| Formula | Symmetry | Theory | Result |
|---|---|---|---|
| ScCuSe2 | #164 | r2SCANh | computed direct band gap 1.500 eV |
| ordered Mg0.5Hg0.5S | #26 | evGW@r2SCAN | computed direct band gap 2.724 eV |
| Hf4Al | #87 | r²SCAN | ρ 11.78 g/cm³; average nearest-neighbour interatomic distance 3.013 angstrom; lattice parameter along the a axis 6.979 angstrom; cell parameter along the c axis 4.289 angstrom; ⟨d⟩ from the Hf site to its 12 NNs 3.094 angstrom |
| BaSrLa4Ca2O10 | #97 | r2SCAN+D3(BJ)-ATM | directionally averaged hole effective mass (harmonic mean) 3.311 m_e |
| MgTiIrIn | #216 | GGA-PBEsol | CBM effective mass 1.96 m_e |
| LuLiO2 | #194 | SevenNet-l3i5 (machine-learned potential) | heat of formation -2.9 eV per atom |
| AlIn3N2PAs | #6 | MACE-MPA-0 (machine-learned potential) | V/N 19 Å^3/atom |
| Zr2Ru3In | #123 | r2SCAN+rVV10 | heat of formation -0.6 eV per atom |